compound & symmetry & case & functional & remark & result & expt. \\
\hline
magnesium tantalum nitride (Mg$_{17}$Ta$_{8}$N$_{24}$) & C2/m, No. 12 & - & DFT-PBEsol & - & shear modulus 90 GPa; elastic modulus (E) 231 GPa & - \\
hafnium tungsten chloride (HfW$_{3}$Cl$_{10}$) & Pnnm, No. 58 & - & r2SCAN+rVV10 & - & cell volume per atom 33.8 Å^3/atom & - \\
Ti$_{3}$O$_{11}$As$_{2}$ & C2/c, No. 15 & - & DFT-HSE06 & - & cell volume per atom 17.5 Å^3/atom & - \\
Ti$_{2}$AsH(130) slab & Cmcm, No. 63 & slab: large & RPBE & - & RPBE-calculated chlorine adsorption energy ΔE_Cl* -1.76 eV; OH adsorption energy using the revised PBE functional of Hammer, Hansen and Nørskov -1.30 eV; Cl adsorption energy minus OH adsorption energy (RPBE) -0.46 eV & - \\
potassium lanthanum tin telluride (KLa$_{3}$SnTe$_{3}$) & P2$_{1}$/m, No. 11 & - & r2SCAN+rVV10 & - & magnetic moment 0.00 μB/atom & - \\
Nb$_{4}$SnMn$_{3}$Y$_{4}$Ca$_{4}$O$_{24}$ & P1, No. 1 & - & DFT-r2SCAN & - & crystallographic density D$_{x}$ 5.16 g/cc; E$_{compound}$ − E$_{competing}$ phases 71 meV/atom; cohesive energy per atom 6.33 eV per atom & - \\
ordered Bi$_{2}$Te$_{1.5}$S$_{1.5}$ & R3m, No. 160 & - & HSE06+D3 & - & lowest antisite pair formation energy 1.25 eV & - \\
barium copper manganese nitride (BaCu$_{3}$MnN$_{3}$) & P$\bar{6}$m2, No. 187 & - & DFT-r2SCAN & - & heat of formation -0.10 eV per atom & - \\
strontium calcium cadmium oxide (SrCa$_{3}$CdO$_{5}$) & Immm, No. 71 & - & DFT-r2SCAN & - & cell volume per atom 15.0 Å^3/atom & - \\
bismuth titanium tungsten oxide (Bi$_{2}$TiWO$_{8}$) & P222$_{1}$, No. 17 & - & DFT-r2SCAN & - & heat of formation -2.19 eV per atom & - \\
alpha-GaO(OH) & Pnma & - & HSEsol & - & magnetic moment 0.00 μB/atom & - \\
MgSrBa$_{2}$Si$_{2}$O$_{8}$ & P$\bar{3}$m1, No. 164 & - & DFT-r2SCAN & - & magnetic moment 0.00 μB/atom & - \\
titanium gold nitride (Ti$_{4}$Au$_{3}$N$_{2}$) & P6$_{3}$/mmc, No. 194 & - & DFT-r2SCAN & - & cell volume per atom 13.9 Å^3/atom & - \\
NdAlO3 & Cmcm & - & DFT-r2SCAN & 4f moments left out & magnetic moment 0.00 μB/atom & - \\
RbMnN2 & Cmce & - & DFT-r2SCAN & - & bulk modulus B 44 GPa & - \\
silver cadmium sulfide (Ag$_{2}$Cd$_{7}$S$_{8}$) & P$\bar{4}$m2, No. 115 & - & r2SCAN+rVV10 & - & magnetic moment 0.00 μB/atom & - \\
RbSr7Cu4(AsO4)7(SO4) & Pm & - & r2SCAN+U & - & cell volume per atom 15.6 Å^3/atom & - \\
SiC(211) slab & Pa$\bar{3}$, No. 205 & - & DFT-r2SCAN & - & WF 4.85 eV & SiC (alpha, P63mc): work function 4.6 eV (300 K) \\
Y$_{2}$C$_{2}$Te(010) slab & Pnma, No. 62 & - & r2SCAN+rVV10 & - & WF 3.58 eV & - \\
intermetallic Nb$_{7}$Cu$_{3}$Pb$_{4}$ & Immm, No. 71 & - & r2SCAN+U & - & crystallographic density D$_{x}$ 9.64 g/cc; N(E$_{F}$) 0.73 per eV per atom & - \\
cadmium zinc beryllium oxide (Cd$_{11}$Zn$_{12}$BeO$_{24}$) & R3, No. 146 & - & B3LYP & - & crystallographic density D$_{x}$ 5.92 g/cc; E$_{compound}$ − E$_{competing}$ phases 58 meV/atom & - \\
potassium barium bismuth iodide (KBa$_{2}$BiI$_{2}$) & P$\bar{3}$m1, No. 164 & - & r2SCANh & - & cell volume per atom 46.6 Å^3/atom & - \\
Fe13Pt3 & Amm2 & - & DFT-r2SCAN & - & lowest antisite pair formation energy -0.26 eV & - \\
MgPdBi & P63/mmc & (10-12) surface & r2SCAN+rVV10 & perhaps lowered by a distortion & surface energy per unit area 0.37 J/m2 & - \\
Sr$_{2}$Si$_{5}$N$_{8}$ & Cc, No. 9 & - & DFT-r2SCAN & - & bulk modulus B 174 GPa & - \\
nickel tantalum molybdenum oxide (Ni$_{6}$Ta$_{2}$Mo$_{2}$O$_{17}$) & R32, No. 155 & - & r2SCAN+U+rVV10 & - & shear modulus 48 GPa; elastic modulus (E) 122 GPa & - \\
tantalum molybdenum oxide (TaMoO$_{4}$) & I4$_{1}$md, No. 109 & - & DFT-r2SCAN & - & crystallographic density D$_{x}$ 7.95 g/cc; E$_{compound}$ − E$_{competing}$ phases 49 meV/atom; cohesive energy per atom 6.67 eV per atom & - \\
Bi$_{7}$As$_{9}$O$_{24}$ & P1, No. 1 & - & DFT-r2SCAN & - & bulk modulus B 29 GPa & - \\
platinum tin germanide (PtSnGe) & R$\bar{3}$m, No. 166 & - & DFT-r2SCAN & - & crystallographic density D$_{x}$ 10.17 g/cc; E$_{compound}$ − E$_{competing}$ phases 109 meV/atom; cohesive energy per atom 4.57 eV per atom; N(E$_{F}$) 0.37 per eV per atom & - \\
titanium mercury nitride (Ti$_{10}$Hg$_{7}$N$_{6}$) & P6$_{3}$/mmc, No. 194 & - & DFT-r2SCAN & - & crystallographic density D$_{x}$ 9.94 g/cc; E$_{compound}$ − E$_{competing}$ phases 21 meV/atom; cohesive energy per atom 4.54 eV per atom; N(E$_{F}$) 0.39 per eV per atom & - \\
CaNb2O6 & P21/c & - & DFT-r2SCAN & - & heat of formation -3.12 eV per atom & CaNb2O6 (Pbcn): formation enthalpy -2675.2 kJ/mol (298 K) \\
magnesium zirconium oxide (Mg$_{6}$ZrO$_{8}$) & Fm$\bar{3}$m, No. 225 & - & DFT-HSE06 & - & theoretical bandgap 6.21 eV & - \\